We ran r2SCAN on r2SCAN+rVV10 geometries on a C atom (bonded to H, 2 C and Mg; one of 4 alike) of intact adsorbed MgCp2 on structurally distorted (100)-oriented cubic TaN with a bare surface (surface coverage 0.65 nm⁻²) (remark: the thin slab distorts; the surface is metastable, as it has a lower form; partly dissociated, with a bond stretched by over 18%) and found that its ground-state Bader charge of C is -0.23 e, its QTAIM charge of C in the presence of the core hole, including the hole's charge is -1.32 e, its adsorbate's uptake of Bader electrons in response to core ionisation (overstates the charge transfer) is 0.67 and its initial-state C 1s CLS range over like atoms (max − min) is 0.09 eV.
We ran PBEsol on HSE06 geometries on a C dangling bond (backed by three Si) with added Cl (charge 0; 0.1 Å into the 4H-SiC from the interface at the C face (000-1) of 4H-SiC; nearest its centre are C at 0.9 Å, Cl at 0.9 Å and Si at 2.2 Å) in a stack of SiO2 on the polar faces of 4H-SiC (remark: atoms' shifts narrowly missed their lab check; one small model of the interface) and found that its defect-induced initial-state C 1s core-level shift for one atom 3.2 Å from the defect center is 0.07 eV, its defect-induced initial-state O 1s core-level shift for one atom 3.2 Å from the defect center is -0.17 eV, its defect-induced initial-state Si 2p core-level shift for one atom 3.2 Å from the defect center is -0.15 eV, its defect-induced initial-state O 1s core-level shift for one atom 3.3 Å from the defect center is -0.23 eV, its defect-induced initial-state O 1s core-level shift for one atom 3.6 Å from the defect center is -0.03 eV and its defect-induced C 1s core-level binding energy shift (initial-state approximation, mean of 3 atoms at 3.7 Å from the defect centre) is 0.05 eV.
When a C atom (in C4F5; bonded to F and 2 C; one of 2 alike) of reacted octafluorocyclobutane (split into C4F5 (on N and Si) and 3 × F (on Si)) on bare β-Si3N4 (0001) surface (surface coverage 0.67 nm⁻²) is calculated with HSE06 ΔSCF on r2SCAN+rVV10 geometries (remark: not checked against measurements; the surface is metastable, as it has a lower form; other products may be lower; less sure, as electrons probably drifted into a level that the hole pulls down), the core-level C 1s binding-energy shift (relative to C bonded to 2 F and 2 C in gaseous C4F8) is -3.29 eV.
We ran transition-state theory on ωB97M-V//r2SCAN+rVV10 with a CCSD(T) cluster correction on the reaction O-H* + AlMe3 → O-AlMe2* + CH4 (first ligand exchange) on SiO2(0001) α-quartz surface bearing 9.7 geminal silanols/nm² (lateral cell area of 1.44 nm²) (remark: r2SCAN+rVV10 missed its lab check on barriers) and found that its log10 k_ads→TS (k in s⁻¹) at 300 °C is 5.9 and its log10 k_ads→TS (k in s⁻¹) at 400 °C is 6.9.
When the band of the Hf-F stretch of F bonded to three Hf (mixed with the skeletal bend at Hf bonded to four F and three O; skeletal bend at Hf bonded to five F and three O; 3 modes per cell) on fluorinated monoclinic HfO2(-111), with 18.3 F per nm² (1.3 nm² cell) is calculated with rev-vdW-DF2 (remark: not checked against measurements; less sure, as it couples to atoms that were held), the infrared intensity per cell for polarization perpendicular to the surface is 0.1 km/mol.
We ran DD-PBE0 on HSE06 geometries on a S-on-O substitution (S_O) in monoclinic zirconium oxide in No. 14 (charge -1, spin 1/2, on the O site with 3 Zr at a mean 2.09 Å, about C1 symmetry, nucleus: Zr with 7 O at 2.07 to 2.28 Å, 3.17 Å from the atom with the most spin) (remark: not checked against measurements) and found that its quadrupolar coupling constant of ⁹¹Zr is -9.61 MHz.
We ran HSE06 on an Os-on-Ge substitution (Os_Ge) in rutile germanium oxide (charge +1, spin 3/2, about D2h symmetry, nucleus: O with 3 Ge at 1.88 to 1.91 Å, 3.45 Å from the atom with the most spin, mean of 4 alike) (remark: the ground state is unsure) and found that its a_iso(¹⁷O) is -2.75 MHz, its uniaxial hyperfine constant b of the oxygen-17 nucleus (A∥ = a + 2b) is -0.52 MHz, its oxygen-17 quadrupole coupling constant (QCC) is 8.17 MHz, its η is 0.12, its net unpaired spin inside the atomic Voronoi polyhedron is 0.010 electrons and its PAW-sphere s spin population of the atom is 0.001 electrons.
When one HF molecule on free-standing monolayer h-BN with a 13-atom hole (the three rings about one B) whose 9 rim atoms each carry one H is calculated with r2SCAN+rVV10, the zero-point energy correction at the permeation transition state relative to the free gas is 0.042 eV.
We ran HSE06-D3(BJ)//r2SCAN+rVV10 on the reaction Sn(Me2amd)* + 3 F* → Sn vacancy + SnF3(Me2amd)(g) (Me2amd = N,N'-dimethylacetamidinate) at a top Sn atom (originally bonded to 5 O and 1 F) on fluorine-terminated rutile SnO2(110) at 9.3 F nm⁻² (A = 1.29 nm² per surface cell) (remark: not checked against measurements; sensitive to the slab's thickness) and found that its etch product desorption energy is 5.31 eV.
When H in an interstitial position (H_i) in IGZO in No. 160 (ordered approximant, net defect charge +1 e, 1×10²⁶ defects/m³, e-ph scattering omitted) is calculated with PBEsol (partly with r2SCAN force constants) + T-matrix and Boltzmann transport (remark: the same calculation in r2SCAN missed its lab check on dopants that give free carriers; the defect's scattering is probably a little low; the real, disordered material conducts heat much less well; rough, as an atom is too loosely held to be harmonic), the average inverse relaxation time for phonon-defect scattering at 1 THz (force-constant change ΔK only) is 2.6 ns⁻¹, the average inverse relaxation time for phonon-defect scattering at 1.5 THz (force-constant change ΔK only) is 26 ns⁻¹ and the average inverse relaxation time for phonon-defect scattering at 2 THz (force-constant change ΔK only) is 100 ns⁻¹.
When the band of the O-H stretch of weakly hydrogen-bonded OH bonded to two Al (one mode per cell) at the reacting site after the step O-H* + Hf(MeCp)2Me(OMe) → O-Hf(MeCp)2(OMe)* + CH4 on hydroxylated (0001) surface of α-Al2O3 at a bridging OH coverage of 15.3 nm⁻² (A_cell = 1.4 nm²) is calculated with r2SCAN+rVV10 (remark: such values missed their lab check in r2SCAN+rVV10; the product may have lower forms; rough for a hydrogen-bonded group), the anharmonic wavenumber ν̃_anh (Morse approximation) is 3610 cm-1.
When Mg_4 on TiN(111):NH, with NH in all sites of the next N layer (not reacted with the substrate) is calculated with RPBE (remark: the same calculation in r2SCAN+rVV10 missed its lab check; an idealized termination), the energy of the non-flat (heaped or upright) geometry referenced to the flat-lying geometry is 0.11 eV.
We ran LAK + Landauer transport on B at the Σ5 (001) twist grain boundary in fcc Cu (interstitial, 3.13 solute atoms per nm²) (remark: the same calculation in r2SCAN missed its lab check on pure metals' clean boundaries; the solute changed the boundary's structure; may not be converged) and found that its ΔRA relative to the clean boundary is 0.161 fΩ m², its specific resistance is 0.318 fΩ m², its mean reflection coefficient for electrons is 26.0 % and its Landauer conductance per unit cross-sectional area is 0.8172 ×10¹⁵ S/m².
We ran HSE06 on a Ti–O defect pair (Ti_Si–O_i) in 4H-carborundum (ground-state configuration in each charge state) (remark: not checked against measurements) and found that its ΔEf (q = 0) at a hydrostatic volume change ΔV/V0 = -1.5% is 327 meV, its ΔEf (q = 0) at a hydrostatic volume change ΔV/V0 = +1.5% is -317 meV, its strain-induced shift in formation energy under -2% in-plane biaxial strain on (001), charge state q = 0 is 490 meV, its strain-induced shift in formation energy under +2% in-plane biaxial strain on (001), charge state q = 0 is -488 meV, its change in defect formation energy at -1% strain under uniaxial stress along [100] for charge state 0, most favorable orientation is 56 meV and its change in defect formation energy at +1% strain under uniaxial stress along [100] for charge state 0, most favorable orientation is -118 meV.
We ran HSE06//r2SCAN+rVV10 on a single fluorine adatom supported on monolayer HfSe2 in the 1T phase (remark: the same calculation in r2SCAN+rVV10 missed its lab check on barriers; the program warned about an electronic state; may depend on the cell and k-mesh) and found that its adatom migration barrier for hopping in the most favourable direction is 0.878 eV.
We ran PBEsol on randomly placed Pd atoms on W sites in W in Im-3m (12.0 per 100 lattice sites) and found that its mass density is 18.8 g/cm³ and its ΔV/V0 vs. the defect-free crystal with equal site count (uncertainty ≥ 0.5 percentage points) is -0.5 %.
We ran r2SCAN on Mn solute at the Σ9 (114)[1-10] STGB in fcc Rh (solute concentration per unit boundary area: 0.82 nm⁻²) (remark: this method missed its lab check) and found that its strongest-binding-site segregation energy, relative to the most stable site in bulk Rh (negative if bound) is -0.34 eV.
When the band of the W-Cl stretch of Cl bonded to Ru and W (mixed with the Ru-Cl stretch of Cl bonded to Ru and W; one mode per cell) at the reacting site after the step WCl5 → WCl4* + Cl* on adsorbate-free Ru(0001) (A_cell = 1.0 nm²) is calculated with PBEsol (remark: other bonds also changed, which the equation doesn't show; the product may have lower forms), the bond length averaged over the stretching bonds is 2.356 Å.
We ran r2SCAN on iron on the aluminum sublattice at a threading mixed dislocation with b = 1/3⟨11-23⟩ in aluminium nitride in No. 186 (b = (1/3)⟨11-23⟩, u = [0001], gliding on (1-100), lowest-energy core of those found, linear defect density 1/(10.0 Å)) (remark: this method missed its lab check in Si; may not be converged with the cell's size) and found that its defect–dislocation interaction energy, attraction counted as positive, Fermi energy 0.9 eV above the valence band edge is 1.62 eV and its defect–dislocation interaction energy, attraction counted as positive, Fermi energy 3.58 eV above the valence band edge is 2.01 eV.
We ran BEEF-vdW on rev-vdW-DF2 geometries on an ordered monolayer of the carboxylic acid C13H10O2 (R-COOH → RCOO* + H*, R = biphenyl-4-yl, H* on a surface anion) on pristine (10-10) surface of wurtzite ZnO (remark: not checked against measurements; a small difference, which magnifies errors) and found that its differential reaction energy per molecule from 2.39 to 2.98 molecules/nm² (negative = favorable) is -3.0 eV and its differential reaction energy per molecule from 2.98 to 3.98 molecules/nm² (negative = favorable) is -1.2 eV.
When the reaction O-SnMe(NMe2)2* + H2O → O-SnMe(NMe2)(OH)* + HNMe2 (co-reactant's ligand exchange; following O-H* + SnMe(NMe2)3 → O-SnMe(NMe2)2* + HNMe2; the grafted Sn is bonded to one O and one OH of the surface) on hydroxylated β-Ga2O3(010), with 5.8 terminal OH and 5.8 bridging OH per nm² (1.37 nm² cell) is calculated with rev-vdW-DF2//r2SCAN+rVV10 (remark: not checked against measurements; includes a rearrangement after desorption), the energy required to desorb the gaseous product is -0.24 eV.
We ran ωB97M-V//ωB97X-D3(BJ) on an intermediate of the gas-phase ligand exchange Ta((CH3)3CN)(N(CH3)2)3 + SiH2I2 → Ta((CH3)3CN)(N(CH3)2)2I + SiH2IN(CH3)2 (singlet state, old and new bonds both present) (remark: not checked against measurements) and found that its 298 K enthalpy referenced to the isolated reactants is -37.2 kJ/mol.
When a C atom (in C16H41HfN4; bonded to 2 H, N and C; one of 8 alike) of reacted Hf(NEt2)4 (turned into C16H41HfN4 (with H from the slab, on O)) on Si(100)-(2×1) with every dimer capped by one OH and one H, the OH groups aligned on one side of the row (surface coverage 0.42 nm⁻²) is calculated with PBEsol ΔSCF on r2SCAN+rVV10 geometries (remark: not checked against measurements; the surface is metastable, as it has a lower form; other products may be lower), the core-level C 1s binding-energy shift (relative to C bonded to 2 H, N and C in gaseous Hf(NEt2)4, a mean over 8 such atoms) is -0.71 eV.
We ran RPBE ΔSCF on r2SCAN+rVV10 geometries on a Cl atom (in Cl4W; bonded to W, and to 2 Mo of the surface) of reacted WCl5 (split into Cl4W (on Mo and O) and Cl (on Mo)) on 0.5 ML O(3-fold hollow)/Mo(110)-(2×1) (surface coverage 0.89 nm⁻²) (remark: not checked against measurements; other products may be lower) and found that its ΔBE(Cl 2p3/2) vs. Cl bonded to H in HCl(g) (adsorbate-free surface work function Φ added) is -3.40 eV.